Simulation summary

Zr8In2C3N3 (P-3m1) by MN15-L => N(E) within ~0.4 eV of E_F 0.260 states/eV per atom
hexagonal Ti2PtPdGa2 (P-6m2), substitutional Pb on the Ga site (Pb_{Ga}) (next to 3 Pd, 2 Pt and 6 Ti), 1 in every 12 substituted by DFT-PBEsol => N(E) within ~0.4 eV of E_F 0.682 states/eV per atom